a-InGaZnO4 (cooling rate 3 K/ps), O atom (bonded to 2 In, 1 Ga and 1 Zn; 3.00 Å from the defect) at interstitial H (charge -1; as a hydroxyl; nearest metals Ga at 2.4 Å, Ga at 2.4 Å, In at 2.6 Å, In at 2.7 Å and In at 2.9 Å) by r²SCAN (remark: such values missed their lab check; a learned potential made the glass; metals trap two of the electrons, and in HSE06 such forms are almost never as stable as charge +1) -> quadrupole coupling C_Q of ¹⁷O 3.19 MHz, field-gradient asymmetry η 0.66